sinoite (disilicon dinitride oxide), Al substituting for Si, in its lowest form at each charge; DD-r2SCAN (remark: not checked against measurements); relaxation volume in charge state 0: 6.4 Å³
ferrite (elemental iron), substitutional S dopant; RPBE (remark: this method missed its lab check); V_rel: 3.1 Å³; rate of change of formation energy with (110) in-plane biaxial tensile strain: -39 meV/%; ∂E_form/∂ε for [100] uniaxial loading with free lateral relaxation, tensile strain positive: -10 meV/%
cubic titanium monocarbide, Cr substituting for Ti; r2SCAN meta-GGA (remark: not checked against measurements); V_rel: -2.8 Å³; local magnetic moment on the solute atom: 1.8 μ_B; difference in total spin moment between the defective and perfect supercells, M(defect) − M(perfect): 1.9 μ_B; rate of change of formation energy with (001) in-plane biaxial tensile strain: 69 meV/%; ∂E_form/∂ε for [100] uniaxial loading with free lateral relaxation, tensile strain positive: 28 meV/%
α-aluminium oxide in R-3c, No. 167, interstitial Al, in its lowest form at each charge; DD-r2SCAN (remark: not checked against measurements); relaxation volume ΔV_rel of the +1 charge state, Fermi energy at the valence band edge: 20.9 Å³; relaxation volume (charge state +1, electron reservoir at the CBM): 29.0 Å³; strain derivative of the defect formation energy, dE_f/dε, for biaxial tension in the (001) plane, q = +1, EF at the VBM: -394 meV/%; formation energy change per unit tensile strain under [100] uniaxial stress, q = +1, EF at the valence band maximum: -139 meV/%